First-principles data

α-MnAs in P63/mmc was studied in PBE+D3, where its heat of formation equals -0.3 eV atom⁻¹. In experiments on MnAs (P63/mmc), the formation enthalpy is -57 kJ/mol (hexagonal, 298 K).